Calculated properties

| crystal | method | remark | result |
|---|---|---|---|
| In0.3125Ga0.6875As0.3125Sb0.6875/Al0.1875Ga0.8125As0.0625Sb0.9375 heterostructure on AlSb(001) | HSE06 with spin–orbit coupling | - | hole barrier from the first layer into the second -0.004 eV; calculated second layer's gap 0.623 eV |
| Al0.9375Ga0.0625As0.5625P0.4375/Ge heterostructure on Ge(110) | HSE06 with spin–orbit coupling | - | hole barrier from the first layer into the second -1.364 eV; calculated first layer's gap 1.992 eV; calculated second layer's gap 0.716 eV |
| Ga0.125In0.875As/MgTe0.0625Se0.9375 heterostructure on GaSb(110) | HSE06 with spin–orbit coupling | - | hole barrier from the first layer into the second 1.466 eV; calculated first layer's gap 0.177 eV; calculated second layer's gap 2.935 eV |
| Sr0.5Pb0.5ZrO3/SrHfO3 on LaScO3(001) | a dielectric-dependent hybrid with spin–orbit coupling | - | hole barrier from the first layer into the second 1.333 eV; calculated first layer's gap 4.166 eV; calculated second layer's gap 6.402 eV |
| β-AlGaO3/β-Ga1.25Al0.75O3 heterostructure on β-Ga2O3(−201) | a dielectric-dependent hybrid with spin–orbit coupling | this method failed a lab check: barrier for holes | hole barrier from the first layer into the second -0.062 eV |
| LaAl0.25Sc0.75O3/Ba0.5Ca0.5HfO3 on Ba0.5Ca0.5HfO3(001) | a dielectric-dependent hybrid with spin–orbit coupling | - | hole barrier from the first layer into the second 0.592 eV; calculated first layer's gap 6.193 eV; calculated second layer's gap 6.051 eV |
| β-In0.25Al0.75GaO3/β-Ga1.75Al0.25O3 heterostructure on β-In0.25Al0.75GaO3(−201) | a dielectric-dependent hybrid with spin–orbit coupling | this method failed a lab check: barrier for holes | hole barrier from the first layer into the second 0.087 eV |
| GaAs0.4375Sb0.5625/Zn0.625Cd0.375Se on InP(110) | HSE06 with spin–orbit coupling | - | hole barrier from the first layer into the second 1.363 eV; calculated first layer's gap 0.695 eV; calculated second layer's gap 1.764 eV |
| NaNbO3/KTaO3 heterostructure on NaNbO3(001) | a dielectric-dependent hybrid with spin–orbit coupling | - | hole barrier from the first layer into the second 0.057 eV; calculated first layer's gap 3.531 eV; calculated second layer's gap 3.868 eV |
| β-Al0.75In0.5Ga0.75O3/β-Ga1.75In0.25O3 heterostructure on β-Ga2O3(−201) | a dielectric-dependent hybrid with spin–orbit coupling | this method failed a lab check: barrier for holes | hole barrier from the first layer into the second 0.149 eV |
| β-Ga1.75In0.25O3/β-Ga2O3 heterostructure on β-Ga1.75In0.25O3(001) | a dielectric-dependent hybrid with spin–orbit coupling | this method failed a lab check: barrier for holes | hole barrier from the first layer into the second -0.046 eV |
| Sr0.5Pb0.5Hf0.5Ti0.5O3/Bi0.5Y0.5ScO3 heterostructure on KTaO3(001) | a dielectric-dependent hybrid with spin–orbit coupling | - | hole barrier from the first layer into the second -0.239 eV; calculated first layer's gap 3.473 eV; calculated second layer's gap 4.199 eV |